First-principles data

Within r2SCAN ΔSCF on r2SCAN+rVV10 geometries, a C atom (bonded to H, 2 C and Ru; C-C 1.41 Å, C-Ru 2.25 Å; one of 6 alike) of intact adsorbed (benzene)(1,3-cyclohexadiene)ruthenium on Ru(0001) slab with an ordered (2×2) overlayer of O adatoms in threefold hcp positions (¼ monolayer) (coverage = 0.99/nm2) (remark: not checked against measurements) is found to have a core-level C 1s binding-energy shift (relative to C bonded to H, 2 C and Ru in gaseous Ru(C6H6)(chd), 1.41, 1.42 and 2.24 Å from its heavy neighbours, after adding the adsorbate-free surface's work function) of -0.06 eV, an initial-state part of the C 1s shift (relative to C bonded to H, 2 C and Ru in gaseous Ru(C6H6)(chd), 1.41, 1.42 and 2.24 Å from its heavy neighbours, after adding the adsorbate-free surface's work function) of 1.33 eV and a final-state (screening) part of the C 1s shift (relative to C bonded to H, 2 C and Ru in gaseous Ru(C6H6)(chd), 1.41, 1.42 and 2.24 Å from its heavy neighbours, after adding the adsorbate-free surface's work function) of -1.39 eV.
Within PBEsol ΔSCF on r2SCAN+rVV10 geometries, a C atom (bonded to 2 H and 2 C; one of 2 alike) of intact adsorbed BuNH2 on a-Al2O3 with OH coverage of 7.2 nm⁻² (coverage = 0.90/nm2) (remark: not checked against measurements; one small patch, and a learned potential made the glass; the surface is metastable, as it has a lower form) is found to have a core-level C 1s binding-energy shift (relative to C bonded to 2 H and 2 C in gaseous BuNH2, 1.52 and 1.52 Å from its heavy neighbours) of -0.29 eV.
A C atom (in C4H11NSi; bonded to 3 H and N; one of 2 alike) of the adsorbed product of the step O-SiMe2(NMe2)* + H → O-SiMe(NMe2)(CH2)* + H2 (earlier: SiMe2(NMe2)2 binds at O-H and loses NMe2 as HNMe2) on (101) surface of α-cristobalite SiO2 with a single-silanol density of 4.9 nm⁻² (coverage = 0.61/nm2) was studied in HSE06 ΔSCF on r2SCAN+rVV10 geometries (remark: not checked against measurements; the product may have lower forms), where its core-level C 1s binding-energy shift (relative to C bonded to 3 H and N in gaseous SiMe2(NMe2)2) equals 0.21 eV.
Within r2SCAN ΔSCF on r2SCAN+rVV10 geometries, a C atom (bonded to 2 H, C and Zn) of intact adsorbed ZnEt2 on hydroxylated monoclinic HfO2(-111) surface (2.3 terminal OH/nm², 2.3 bridging OH/nm²) (coverage = 0.76/nm2) (remark: not checked against measurements) is found to have a core-level C 1s binding-energy shift (relative to C bonded to 2 H, C and Zn in gaseous ZnEt2) of -1.10 eV, an initial-state part of the C 1s shift (relative to C bonded to 2 H, C and Zn in gaseous ZnEt2) of 0.22 eV and a final-state (screening) part of the C 1s shift (relative to C bonded to 2 H, C and Zn in gaseous ZnEt2) of -1.32 eV.
A C atom (in C2H6Ga; bonded to 3 H and Ga; one of 2 alike) of the adsorbed product of the step GaMe3 → GaMe2* + Me* on bare Ir(111) (coverage 0.98 per nm²) was studied in PBEsol ΔSCF on r2SCAN+rVV10 geometries (remark: not checked against measurements; the product may have lower forms), where its core-level C 1s binding-energy shift (relative to C bonded to 3 H and Ga in gaseous GaMe3, after adding the adsorbate-free surface's work function) equals -1.26 eV.
Within r2SCAN ΔSCF on r2SCAN+rVV10 geometries, a C atom (bonded to H and 2 C) of intact adsorbed Pt(MeCp)Me3 on pristine Mo(110) (coverage = 0.89/nm2) (remark: not checked against measurements; partly dissociated, with a bond stretched by over 18%) is found to have a core-level C 1s binding-energy shift (relative to C bonded to H, 2 C and Pt in gaseous Pt(MeCp)Me3, 1.43, 1.43 and 2.33 Å from its heavy neighbours, after adding the adsorbate-free surface's work function) of -1.61 eV, an initial-state part of the C 1s shift (relative to C bonded to H, 2 C and Pt in gaseous Pt(MeCp)Me3, 1.43, 1.43 and 2.33 Å from its heavy neighbours, after adding the adsorbate-free surface's work function) of 0.58 eV and a final-state (screening) part of the C 1s shift (relative to C bonded to H, 2 C and Pt in gaseous Pt(MeCp)Me3, 1.43, 1.43 and 2.33 Å from its heavy neighbours, after adding the adsorbate-free surface's work function) of -2.19 eV.
Within r2SCAN ΔSCF on r2SCAN+rVV10 geometries, a C atom (bonded to 3 C and Ru; one of 2 alike) of intact adsorbed Ru(EtCp)2 on bare a-InGaZnO4 (coverage = 0.86/nm2) (remark: not checked against measurements; one small patch, and a learned potential made the glass; a bond of the surface opens) is found to have a core-level C 1s binding-energy shift (relative to C bonded to 3 C and Ru in gaseous Ru(EtCp)2) of 1.39 eV, an initial-state part of the C 1s shift (relative to C bonded to 3 C and Ru in gaseous Ru(EtCp)2) of 2.24 eV and a final-state (screening) part of the C 1s shift (relative to C bonded to 3 C and Ru in gaseous Ru(EtCp)2) of -0.85 eV.
Within PBEsol ΔSCF on r2SCAN+rVV10 geometries, a C atom (in C4H9S; bonded to 3 H and C) of reacted BuSH (split into C4H9S (on Co) and H (on Co)) on pristine Co(0001) (coverage = 1.19/nm2) (remark: not checked against measurements; other products may be lower; the hole is probably overscreened in this small cell) is found to have a core-level C 1s binding-energy shift (relative to C bonded to 3 H and C in gaseous BuSH, after adding the adsorbate-free surface's work function) of -1.11 eV.
Within HSE06 ΔSCF on r2SCAN+rVV10 geometries, a C atom (in C10H24MoN3; bonded to N and 3 C; one of 2 alike) of the adsorbed product of the step Si-H* + Mo(NtBu)2(NMe2)2 → Si-Mo(NtBu)2(NMe2)* + HNMe2 on (2×1)-reconstructed Si(100) surface with each dimer atom capped by one H (coverage = 0.85/nm2) (remark: not checked against measurements; the product may have lower forms) is found to have a core-level C 1s binding-energy shift (relative to C bonded to N and 3 C in gaseous Mo(NtBu)2(NMe2)2) of -0.30 eV.